First-principles data

When the (11-20) surface of RbIrTe2 (R-3m) (4.1 Å film) is calculated with SCAN (remark: doubtful: it includes the strain energy of another functional's geometry), the specific surface energy is 0.51 J m⁻².
We ran DFT-HSE06 on the (100) facet of barium palladium copper antimonide BaPdCuSb₂ (P4/nmm, #129) (4.7 Å film) (remark: doubtful: it includes the strain energy of another functional's geometry) and found that its specific surface energy is 0.63 J m⁻².
When the (11-20) facet of indium aluminum antimonide InAl₃Sb₄ (R3m, #160) (6.6 Å film) is calculated with DFT (LDA) (remark: doubtful: it includes the strain energy of another functional's geometry), the specific surface energy is 0.70 J m⁻².
We ran DFT-PBEsol on the (010) facet of barium indium germanide Ba₃In₄Ge₂ (C2/m, #12) (7.1 Å film) and found that its specific surface energy is 0.71 J m⁻².
We ran DFT-HSE06 on the (110) facet of Ti-Pt-Cu-Al compound TiPt₂CuAl₂ (P2/m, #10) (11.3 Å film) (remark: doubtful: it includes the strain energy of another functional's geometry) and found that its specific surface energy is 0.69 J m⁻².
We ran DFT-PBEsol on the (001) facet of barium titanium oxide BaTiO₃ (C2/c, #15) (8.9 Å film) and found that its specific surface energy is 0.66 J m⁻².
When the (001) facet of Ta-Pd compound Ta₄Pd (Fmmm, #69) (11.1 Å film) is calculated with HISS (remark: doubtful: it includes the strain energy of another functional's geometry), the specific surface energy is 2.82 J m⁻².
We ran rev-vdW-DF2 on the Ba₄SbTe₂Br(100) surface (I4/mmm, #139) (10.3 Å film) (remark: doubtful: it includes the strain energy of another functional's geometry) and found that its specific surface energy is 0.37 J m⁻².
When the (11-20) surface of Ag4Al3 (R-3m) (7.2 Å film) is calculated with DFT-PBEsol, the specific surface energy is 1.14 J m⁻².
When the (010) facet of Ti-Pt compound Ti₂Pt₃ (Cmcm, #63) (9.5 Å film) is calculated with rev-vdW-DF2 (remark: doubtful: it includes the strain energy of another functional's geometry), the specific surface energy is 1.92 J m⁻².
We ran PET-OMat-S (machine-learned potential) on the (110) facet of Nb-V-Co compound NbVCo₂ (P4/mmm, #123) (5.9 Å film) and found that its specific surface energy is 2.28 J m⁻².
When the (10-10) surface of LaIr2PdAl4 (R-3m) (4.9 Å film) is calculated with PET-OMAD-S (machine-learned potential), the specific surface energy is 1.46 J m⁻².
When the (10-11) facet of Ag-Cu compound Ag₂Cu₃ (R-3m, #166) (7.0 Å film) is calculated with DFT-HSE06 (remark: doubtful: it includes the strain energy of another functional's geometry), the specific surface energy is 0.99 J m⁻².
We ran DFT-HSE06 on the (10-10) facet of rhodium nickel phosphide RhNiP (P-62m, #189) (20.4 Å film) (remark: doubtful: it includes the strain energy of another functional's geometry) and found that its specific surface energy is 1.76 J m⁻².
When the (100) surface of Ta5Cr (C2/m) (9.7 Å film) is calculated with mBEEF (remark: doubtful: it includes the strain energy of another functional's geometry), the specific surface energy is 2.44 J m⁻².
When the (100) facet of Ca-Co-In compound CaCo₄In₆ (I-42m, #121) (9.9 Å film) is calculated with DFT-r2SCAN, the specific surface energy is 1.18 J m⁻².
When the (010) surface of FrZnI3 (Cmc21) (14.7 Å film) is calculated with DFT-PBEsol, the specific surface energy is 0.06 J m⁻².
We ran DFT-r2SCAN on the (11-20) facet of magnesium copper sulfide MgCuS₂ (P3m1, #156) (5.7 Å film) and found that its specific surface energy is 0.58 J m⁻².
We ran DFT-PBEsol on the Rb₂TeO₂F₄(110) surface (C2/m, #12) (10.4 Å film) and found that its specific surface energy is 0.16 J m⁻².
When the (101) facet of Mg-Fe-Rh compound Mg₄FeRh₅ (P4/mmm, #123) (12.0 Å film) is calculated with MACE-MPA-0 (machine-learned potential), the specific surface energy is 1.91 J m⁻².
We ran vdW-DF3-opt2 on the (010) surface of Sc5AlN6 (Cmmm) (19.8 Å film) (remark: doubtful: it includes the strain energy of another functional's geometry) and found that its specific surface energy is 1.38 J m⁻².
We ran rMS-RPBEl on the (100) surface of SrCuNiP2 (I-4m2) (8.0 Å film) (remark: doubtful: it includes the strain energy of another functional's geometry) and found that its specific surface energy is 0.90 J m⁻².
We ran DFT-r2SCAN on the (100) surface of PdNiAu6 (I4/mmm) (10.1 Å film) and found that its specific surface energy is 1.25 J m⁻².
When the (11-20) facet of hafnium vanadium aluminum carbide Hf₃VAl₂C₂ (P3m1, #156) (6.3 Å film) is calculated with DFT-HSE06 (remark: doubtful: it includes the strain energy of another functional's geometry), the specific surface energy is 2.34 J m⁻².